Simulation summary

Formula, Symmetry, System, Theory, Remark, Result, expt.
RuCo2Ni, R3m, -, DFT-r2SCAN, doubtful, cell volume per atom 11.7 Å³/atom, -
GeSi5, P2/c, "(010) surface, 10.9 Å film, hydrogen-capped", PET-OMat-S (machine-learned potential), doubtful: the cell's symmetry or starting geometry may have kept it from a lower structure, γ (relative to bulk and molecular H2) 0.434 J/m2, -
tetragonal perovskite SrHfO3, -, -, rSCAN, -, calculated width of the largest electronic gap close to EF 4.654 eV; calculated E_LUMO − E_HOMO 4.654 eV, "SrHfO3 (cubic perovskite, Pm-3m): band gap = 6.1 eV"
AlSiP3 (001) surface, Pnma, film thickness 9.1 Å, HSE12s, -, ionization energy 5.55 eV, -
ScZr4Cu, P4/mmm, -, r2SCAN+SOC, doubtful: it includes the strain energy of another functional's geometry, ΔHf -0.04 eV/atom, -
Fe2Ir3 (10-11) surface, R-3m, film thickness 9.2 Å, DFT-PBEsol, -, work function 5.00 eV, -
PtNi3O6, R3, "neutral O vacancy (V_O) (site 2 of 2), calculated in a cell of 40 atoms", r2SCAN+rVV10, -, cell spin magnetic moment 0.000 μB; maximum local spin moment 1.622 μB, -
TiPd4 (001) surface, I4/m, film thickness 7.7 Å, BLYP, -, work function 4.47 eV, -
KGaSe2, C2/c, -, DFT-HSE06, -, calculated energy band gap 3.41 eV, -
Rh7Al, Fm-3m, -, DFT (LDA), -, density of states within about 0.4 eV of the Fermi energy 1.019 states/eV per atom, -
WCr (001) surface, P4/nmm, film thickness 6.0 Å, MS-PBEl, -, density of states within about 0.2 eV of the Fermi energy 1.243 states/eV per atom, -
Ba5Au2Ga, Fmmm, "Cu substituting for Au, 1 in 8", DFT-r2SCAN, doubtful: it includes the strain energy of another functional's geometry, energy of substitution 1.71 eV, -
ScHfRhZn, F-43m, "Ag-for-Rh substitution (Ag_Rh), 1 out of 8", DFT-r2SCAN, -, energy of substitution 1.77 eV, -
YIn2SnSe4, P2/m, "Sb-for-Sn substitution (Sb_Sn), 1 out of 4", optB88-vdW, doubtful: it includes the strain energy of another functional's geometry, energy of substitution 0.43 eV, -
HfZr2NbS8, C2/m, "two-dimensional structure, 1-layer", MS1, -, work function 5.45 eV, -
GaCl, C2/m, "two-dimensional structure, 4 monolayers", r2SCAN+D3(BJ), -, ionization energy 4.84 eV, -
CaMnF6 (100) surface, C2/m, film thickness 7.8 Å, HSEsol, doubtful: it includes the strain energy of another functional's geometry, E_surf 0.29 J/m2, -
Pt4AuZn10, C2/m, "neutral Au-on-Pt antisite (Au_Pt) (site 2 of 2), supercell size: 45 atoms, reference: pure elements", DFT-HSE06, doubtful: it includes the strain energy of another functional's geometry, E_form 0.98 eV, -
Hf2Ni3CuAl2 (11-20) surface, P3m1, film thickness 8.2 Å, DFT-r2SCAN, -, density of states within about 0.2 eV of the Fermi energy 0.633 states/eV per atom, -
RuCu3Al6, P3m1, "Pb-for-Al substitution (Pb_Al) (site 1 of 6), 1 out of 18", DFT-r2SCAN, -, energy of substitution 1.81 eV, -
Ga7P2As4Sb, Cm, "neutral Ga-on-As antisite (Ga_As) (site 4 of 4), calculated in a cell of 42 atoms", optB88-vdW, -, calculated E_LUMO − E_HOMO 0.000 eV, -
NiAgAl2, P4/mmm, -, DFT (LDA), -, density of states within about 0.4 eV of the Fermi energy 0.270 states/eV per atom, -
Tl3Cd2I7 (010) surface, Pbam, film thickness 14.7 Å, DFT (LDA), doubtful: it includes the strain energy of another functional's geometry, E_surf 0.23 J/m2, -
VFe2Pt6, Fmmm, -, DFT-r2SCAN, doubtful, cell volume per atom 14.4 Å³/atom, -
BaZnSe2, P42/m, "Ga-for-Zn substitution (Ga_Zn), 1 out of 8", DFT-PBEsol, "doubtful: the moment doesn't fit the electron count, so bands are partly filled on this k-mesh", cell spin magnetic moment 0.750 μB; maximum local spin moment 0.161 μB, -
ScNbSi, I4/mmm, "neutral Sc-on-Nb antisite (Sc_Nb), supercell size: 30 atoms, reference: pure elements", DFT-r2SCAN, -, E_form 0.15 eV, -
V, Im-3m, "Ge substituting for V, 1 in 32", DFT-r2SCAN, -, density of states within about 0.4 eV of the Fermi energy 1.466 states/eV per atom, -
CdGa4Bi4S (010) surface, R3m, film thickness 8.9 Å, BEEF-vdW, -, EA 4.04 eV, -
Ca2MgAg3 (10-10) surface, P-3m1, film thickness 13.0 Å, BEEF-vdW, doubtful, density of states within about 0.2 eV of the Fermi energy 0.585 states/eV per atom, -
PtNi3Al4, I4/mmm, "neutral Pt vacancy (V_Pt), supercell size: 32 atoms, reference: pure elements", r2SCAN+rVV10, -, E_form 2.10 eV, -
In3GaAl3P7, Cm, "neutral P vacancy (V_P) (site 3 of 7), calculated in a cell of 42 atoms", r2SCAN+rVV10, doubtful, calculated width of the largest electronic gap close to EF 0.237 eV, -
Hf3TaNb2C6 (010) surface, C2/m, film thickness 9.6 Å, rev-vdW-DF2, -, density of states within about 0.2 eV of the Fermi energy 0.357 states/eV per atom, -